DFT results

Ti3N (R-3c, rhombohedral), (10-10) surface plane, 5.9 Å thick | HSE | work function 3.17 eV
Ba6O5F (C2/m, monoclinic), (010) surface plane, 5.8 Å thick | HISS | work function 1.96 eV